Simulation summary

reduced-density amorphous InGaZnO₄ (ρ = 4.75 g cm⁻³), O atom (bonded to 2 In and 1 Ga at 1.81 to 2.20 Å), defect-free, melt-quenched sample 2 by r2SCAN (remark: such values missed their lab check; a learned potential made the glass) → electric quadrupole coupling constant C_Q of the O-17 nucleus 4.41 MHz, electric-field-gradient (EFG) asymmetry η 0.79
amorphous ternary oxide containing indium and zinc in a mole ratio of 1 to 1, O atom (bonded to 3 In and 1 Zn; 3.63 Å from the defect) at interstitial H (charge -1; as H on metal; nearest metals Zn at 1.8 Å, In at 1.9 Å, Zn at 2.0 Å, Zn at 3.0 Å and In at 3.1 Å) by r2SCAN (remark: such values missed their lab check; a learned potential made the glass; it may ionize in a larger cell; usually not the lowest form at this charge) → electric quadrupole coupling constant C_Q of the O-17 nucleus 1.87 MHz, electric-field-gradient (EFG) asymmetry η 0.55